C6H5ClN2 (space group P-1), at 2 GPa | HSE06+D3(BJ) | calculated E_g^dir: 3.610 eV
Al7P5As2 (space group No. 160) | r²SCAN0 | calculated E_g^dir: 3.898 eV
Ga3Al2AsNP3 (space group No. 20), +1.5% biaxial strain parallel to (001), zero out-of-plane strain | HSE | calculated E_g^dir: 1.854 eV
SbNSe (space group P21/c), +2% biaxial strain in the (001) plane, other dimensions held | optB88-vdW | calculated E_g^dir: 1.292 eV
Sr2CuO2I (space group R-3m), -0.8% biaxial strain in the (0001) plane | sX-LDA | calculated E_g^dir: 3.633 eV
Ba2GeS3 (space group No. 15), using the Sr2GeS3 cell parameters | HSE03 | calculated E_g^dir: 2.432 eV | median photon energy of the optical transitions: 5.492 eV
CaZrSeO6 (space group No. 149), (11-20)-plane biaxial strain: +0.8% | HSE | calculated E_g^dir: 4.081 eV | E(ε) − E(0): 1.062 meV per atom | ⟨σ_∥⟩ (tension positive): 1.329 GPa
C6H2F4O2 (space group No. 14) | DD-RSH-CAM | calculated E_g^dir: 6.631 eV
C8H6Br4 (space group No. 2), at 8 GPa | DD-RSH-CAM+SOC | calculated E_g^dir: 4.782 eV
Ga5Al3Sb8 (space group No. 38) | HSE | calculated E_g^dir: 1.187 eV
C11H17NO3 (space group No. 1), under uniaxial strain of +0.75% in the [001] direction | LDA | calculated E_g^dir: 4.147 eV
thortveitite-type Sc2Ge2O7 (space group C2/m), at 3 GPa | r²SCAN50 | calculated E_g^dir: 9.963 eV | median photon energy of the optical transitions: 14.77 eV
SnO (space group No. 31), +1.8% [001]/[010] shear strain | HSEsol | calculated E_g^dir: 2.699 eV [experimental value: unstrained SnO (P4/nmm): smallest direct gap = 2.27 eV]
SiBi4Se7 (space group No. 164) | mTASK | calculated E_g^dir: 1.079 eV
C31H19N3 (space group Cc), -0.5% biaxial strain in the (001) plane | CAM-B3LYP | calculated E_g^dir: 5.983 eV
C2H12Ga2N2 (space group No. 14) | B3PW91 | calculated E_g^dir: 6.483 eV
C5H6N2O5 (space group No. 2), (001)-plane biaxial strain: +2.4% | HSE06+D3(BJ) | calculated E_g^dir: 3.758 eV | hole conductivity effective mass (directional harmonic mean): 2.061 m₀
CdHg3MgTe5 (space group No. 160), at 3 GPa | r²SCAN | calculated E_g^dir: 0.281 eV
Na2SnTe3 (space group Cmc21), on the lattice of Ag2SnTe3 | r²SCAN | calculated E_g^dir: 0.939 eV
Ga3Al3P4Sb2 (space group No. 156), using the Ga3Al3P4As2 cell parameters | HLE17 | calculated E_g^dir: 0.547 eV
HgGaN3O6 (space group R3) | mBJ | calculated E_g^dir: 2.597 eV
C4H12I4N2 (space group P-1) | TASK | calculated E_g^dir: 2.603 eV
UCd2P2O10 (space group No. 12) | PBEsol+SOC | calculated E_g^dir: 1.530 eV
LiTlO (space group No. 59) | r²SCAN+D3(BJ) | calculated E_g^dir: 1.178 eV